DFT results

PbSnSeTe in R3m, (11-20) surface, 6.6 Å film by PBE => CBM depth below vacuum 4.04 eV
Li2BiNbO6 in No. 148, (11-20) face, 10.5 Å thick by HSE06@PBE => CBM depth below vacuum 6.16 eV
InAlS3 in No. 8, two-dimensional crystal, 1 monolayer by PBE+D3 (remark: doubtful) => CBM depth below vacuum 5.12 eV
Si4H, two-dimensional crystal, Br substitution at the outermost H sites by PBEsol => CBM depth below vacuum 4.62 eV